CoSe (P63/mmc) | DFT-PBEsol | density: 8.176 g/cm³ | mean distance to the nearest neighbour: 2.419 Å | lattice constant a: 3.559 Å | lattice constant c: 5.108 Å | mean distance from the Co site to its 6 nearest neighbours: 2.419 Å [experiment: density 7.65 g/cm³ (288 to 298 K), a = 3.61, c = 5.28 Å (freboldite)]
Zr3N (P6322) | DFT-PBE | density: 6.524 g/cm³ | mean distance to the nearest neighbour: 2.268 Å | lattice constant a: 5.662 Å | lattice constant c: 5.275 Å | mean distance from the N site to its 6 nearest neighbours: 2.268 Å
Pb2CGe (R3m) | DFT-PBEsol | density: 8.400 g/cm³ | mean distance to the nearest neighbour: 2.442 Å | lattice constant a: 4.057 Å | lattice constant c: 41.52 Å | mean distance from the Pb site to its first shell of neighbours: 2.484 Å
SnZnO2 (C2/m) | rev-vdW-DF2 | density: 5.811 g/cm³ | mean distance to the nearest neighbour: 2.107 Å | lattice constant a: 6.065 Å | lattice constant b: 3.508 Å | lattice constant c: 11.79 Å | β of the conventional cell: 100.1 °
Ga3AlAs3Bi (Pm) | DFT-PBEsol | density: 5.593 g/cm³ | mean distance to the nearest neighbour: 2.489 Å | lattice constant a: 7.155 Å | lattice constant b: 4.113 Å | lattice constant c: 7.165 Å | β of the conventional cell: 109.4 °
RhAl (R-3m) | DFT-PBE | density: 7.565 g/cm³ | mean distance to the nearest neighbour: 2.587 Å | lattice constant a: 2.884 Å | lattice constant c: 11.88 Å | shortest distance from Rh to another atom: 2.587 Å [experiment: RhAl (Pm-3m): density 8.1 g/cm³ (X-ray)]
As4AlGaN3P3 (P3m1) | DFT (LDA) | density: 4.064 g/cm³ | mean distance to the nearest neighbour: 2.119 Å | lattice constant a: 3.262 Å | lattice constant c: 47.12 Å | mean distance from the As site to its first shell of neighbours: 2.363 Å
Co2Ni (P4/nmm) | DFT-PBEsol | density: 9.412 g/cm³ | mean distance to the nearest neighbour: 2.444 Å | lattice constant a: 2.448 Å | lattice constant c: 10.39 Å | mean distance from the Co site to its first shell of neighbours: 2.538 Å
RhCo (Pm-3m) | DFT-PBE | density: 10.28 g/cm³ | mean distance to the nearest neighbour: 2.570 Å | lattice constant a: 2.968 Å | shortest distance from Rh to another atom: 2.570 Å
ScAlSiO (R-3m) | DFT-r2SCAN | density: 3.014 g/cm³ | mean distance to the nearest neighbour: 2.112 Å | lattice constant a: 3.814 Å | lattice constant c: 30.45 Å | mean distance from the Si site to its 3 nearest neighbours: 2.396 Å
LaFeO2S (P4/mmm) | DFT-PBE | density: 5.925 g/cm³ | mean distance to the nearest neighbour: 2.224 Å | lattice constant a: 4.022 Å | lattice constant c: 4.483 Å | mean distance from the Fe site to its 4 nearest neighbours: 2.011 Å
Zr2Nb3CN4 (Immm) | DFT-PBEsol | density: 7.925 g/cm³ | mean distance to the nearest neighbour: 2.204 Å | lattice constant a: 3.157 Å | lattice constant b: 4.439 Å | lattice constant c: 15.82 Å | mean distance from the Zr site to its 6 nearest neighbours: 2.237 Å